{"compound": "AgEuP", "space_group": "#194", "system": "(10-10) surface plane, top layer half a plane of Eu, then AgP", "method": "r2SCAN", "sphere-integrated magnetisation of the outermost europium atoms [μ_B]": 6.87}
{"compound": "GaPoBr", "space_group": "P21/c", "system": "Ga vacancy", "method": "r2SCAN+rVV10 with HSE06 band edges", "(-2/-1) thermodynamic transition level above the valence band edge [eV]": 1.51, "(-2/-1) thermodynamic transition level below the conduction band edge [eV]": 0.69, "(-3/-2) thermodynamic transition level above the valence band edge [eV]": 1.86, "(-3/-2) thermodynamic transition level below the conduction band edge [eV]": 0.34}
{"compound": "monoclinic HfO2", "space_group": "#14", "system": "S substituting for O neighboring Sr substituting for Hf", "method": "HSE06", "remark": "shallow levels aren't counted", "minimum stable charge [e]": -2}
{"compound": "ordered Hf0.5Zr0.5O2", "space_group": "#7", "system": "Al substituting for Zr neighboring Ti substituting for Hf, ordered arrangement of the alloy atoms", "method": "HSE06", "remark": "the host may rearrange around Al_Zr–Ti_Hf(+1)", "(0/+1) thermodynamic transition level above the valence band edge [eV]": 0.58, "(0/+1) thermodynamic transition level below the conduction band edge [eV]": 5.01}
{"compound": "ordered Cd0.5Zn0.5Se", "space_group": "#122", "system": "Ni substituting for Zn", "method": "r2SCAN+rVV10 with HSE06 band edges", "N_unpaired (q = +1)": 3, "N_unpaired (q = 0)": 2, "N_unpaired (q = -1)": 1}
{"compound": "ordered In0.5Al0.5Sb", "space_group": "#115", "system": "Sb monovacancy, in the growth environment that most promotes this defect", "method": "r2SCAN+rVV10 with HSE06 band edges", "remark": "further charges may be stable", "E_f(q = -3, EF = E_VBM) [eV]": 5.38}
{"compound": "sapphire (Al2O3)", "system": "Zn substituting for Al neighboring Zr substituting for Al", "method": "r2SCAN", "E_bind (Zn_Al⁺¹ + Zr_Al⁺¹ ⇌ (Zn_Al-Zr_Al)⁺², energy cost of separating the pair) [eV]": -0.27, "E_bind (Zn_Al⁰ + Zr_Al⁺¹ ⇌ (Zn_Al-Zr_Al)⁺¹, energy cost of separating the pair) [eV]": 0.14, "E_bind (Zn_Al⁻¹ + Zr_Al⁺¹ ⇌ (Zn_Al-Zr_Al)⁰, energy cost of separating the pair) [eV]": 0.71, "E_bind (Zn_Al⁻¹ + Zr_Al⁰ ⇌ (Zn_Al-Zr_Al)⁻¹, energy cost of separating the pair) [eV]": 0.25}
{"compound": "BiF3", "space_group": "Pnma", "system": "(010) surface, ending in F over BiF, from the bulk band edges", "method": "r2SCAN", "electron affinity χ [eV]": 3.36}
{"compound": "BeTe2Zn", "space_group": "#31", "system": "Be monovacancy, in the growth environment that most promotes this defect", "method": "r2SCAN+rVV10 with HSE06 band edges", "remark": "further charges may be stable", "E_f(q = -1, EF = E_VBM) [eV]": 2.20, "E_f(q = -2, EF = E_VBM) [eV]": 2.58}
{"compound": "AlIrMgTi", "space_group": "#216", "system": "Ge substituting for Al, in the growth environment that most promotes this defect", "method": "r2SCAN with HSE06 band edges", "formation energy ΔEf with the Fermi level at the center of the bandgap [eV]": 1.19}
{"compound": "Ca9O2Sn3", "space_group": "#164", "system": "(10-10) surface plane, top layer 2 Ca, then CaSnO, 2 Ca and CaSnO and, on the other side, top layer CaSn, then 2 Ca", "method": "r2SCAN", "mean surface energy γ [J m-2]": 0.92, "mean tensile surface stress averaged over in-plane directions [N/m]": 0.5}
{"compound": "Ho3PrS6", "space_group": "#11", "system": "(001) surface plane, top layer S, then HoS, from the bulk band edges", "method": "r2SCAN", "remark": "4f levels left out", "electron affinity χ [eV]": 3.96}
{"compound": "ordered Sn0.25Ge0.5Si0.25", "space_group": "#122", "system": "(001) surface plane, top layer 2 Ge, then SnSi, from the bulk band edges", "method": "r2SCAN", "ionization energy [eV]": 4.66}
{"compound": "AgAlCdTe3", "space_group": "#8", "method": "r2SCAN+rVV10", "ΔEf [eV atom⁻¹]": -0.42}
{"compound": "chalcopyrite GeMgP2", "system": "(101) surface plane, top layer half a plane of P, then Mg, from the bulk band edges", "method": "HSE06", "ionization energy [eV]": 5.16}
{"compound": "Ba2Sc2Bi2S", "space_group": "I4/mmm", "system": "(103) surface, ending in ScS over Bi and, on the other side, ending in Bi over Ba2Sc", "method": "r2SCAN+rVV10", "mean surface energy γ [J m-2]": 0.73, "mean tensile surface stress averaged over in-plane directions [N/m]": 0.3}
{"compound": "ordered ZnSe0.75S0.25", "space_group": "#215", "system": "Se-on-Zn antisite defect", "method": "r2SCAN with HSE06 band edges", "remark": "further charges may be stable", "luminescence band width at 300 K for capture of a hole by the defect with charge -2 [eV]": 0.42}
{"compound": "ZnGeAsP", "space_group": "I212121", "system": "(110) surface, ending in ZnGeAs2 over ZnGeP2, from the bulk band edges", "method": "r2SCAN", "electron affinity χ [eV]": 4.01}
{"compound": "tetragonal Si3W5", "system": "dilute Ni impurity", "method": "r2SCAN", "remark": "it replaces Si; with a chemical potential of -0.47 eV for the replaced atom", "enthalpy of solution from the pure element [eV]": -0.91}
{"compound": "BiI5Sr4", "space_group": "#12", "system": "Fe substituting for Sr, site multiplicity 4, Wyckoff letter i, coordinates 0.5, 0, 0.76", "method": "r2SCAN+rVV10 with HSE06 band edges", "(-1/0) thermodynamic transition level above the valence band edge [eV]": 1.32, "(-1/0) thermodynamic transition level below the conduction band edge [eV]": 0.67}
{"compound": "Hg2MgS3", "space_group": "#44", "system": "(100) surface plane, top layer Hg2MgS3, then Hg2MgS3, from the bulk band edges", "method": "r2SCAN+rVV10", "electron affinity χ [eV]": 5.08}
{"compound": "Cr2MgS4", "space_group": "#227", "system": "(100) surface plane, top layer half a plane of Mg, then 2 S, from the bulk band edges", "method": "HSE06", "ionization energy [eV]": 6.46}
{"compound": "Zn3BeS4", "space_group": "P-43m", "system": "(100) surface, ending in half a plane of Zn over 2 S", "method": "r2SCAN", "scalar surface stress ½ Tr f (positive if tensile) [N/m]": -0.4}
{"compound": "Al2Te5", "space_group": "#12", "system": "As substituting for Te, site multiplicity 4, Wyckoff letter i, coordinates 0.41, 0, 0.12", "method": "r2SCAN+rVV10 with HSE06 band edges", "(-1/0) thermodynamic transition level above the valence band edge [eV]": 0.04, "(-1/0) thermodynamic transition level below the conduction band edge [eV]": 1.38}
{"compound": "CdK2O2", "space_group": "#60", "system": "O monovacancy", "method": "DD-RSH-CAM", "remark": "further charges may be stable", "(+1/+2) thermodynamic transition level above the valence band edge [eV]": 2.09, "(+1/+2) thermodynamic transition level below the conduction band edge [eV]": 2.25, "(0/+1) thermodynamic transition level above the valence band edge [eV]": 2.90, "(0/+1) thermodynamic transition level below the conduction band edge [eV]": 1.43}
{"compound": "In2S2Se", "space_group": "#109", "system": "(110) surface plane, top layer In, then half a plane of S and Se", "method": "r2SCAN+rVV10", "scalar surface stress ½ Tr f (positive if tensile) [N/m]": 0.0}
{"compound": "ScSn2YZn2", "space_group": "#194", "system": "(10-10) surface plane, top layer ZnSn, then YSc", "method": "r2SCAN", "specific surface energy [J m-2]": 1.37}
{"compound": "Sc5Si3", "space_group": "#193", "system": "(10-11) surface plane, top layer half a plane of Sc, then Si", "method": "r2SCAN", "scalar surface stress ½ Tr f (positive if tensile) [N/m]": 1.0}
{"compound": "Ta2W", "space_group": "I4/mmm", "system": "(110) surface, ending in Ta2W over Ta2W", "method": "r2SCAN", "outward relaxation of surface Ta atoms relative to the slab center [Å]": -0.08, "outward relaxation of surface W atoms relative to the slab center [Å]": -0.08}
{"compound": "Y5Ir2", "space_group": "C2/c", "system": "neutral Ir vacancy, Ir-rich", "method": "r2SCAN", "E_f (unrelaxed) [eV]": 3.19}
{"compound": "MgAl2SiN4", "space_group": "I-42m", "system": "interstitial H, in the growth that favours it most", "method": "r2SCAN with HSE06 band edges", "formation energy ΔEf with the Fermi level at the center of the bandgap [eV]": 1.59}
{"compound": "YOF", "space_group": "P21/c", "system": "N on O's site, in the growth that favours it most", "method": "r2SCAN with HSE06 band edges", "E_f(q = +3, EF = E_VBM) [eV]": -2.28, "E_f(q = +2, EF = E_VBM) [eV]": -1.34, "E_f(q = +1, EF = E_VBM) [eV]": 0.84, "E_f(q = 0, EF = E_VBM) [eV]": 2.28, "E_f(q = -1, EF = E_VBM) [eV]": 4.80}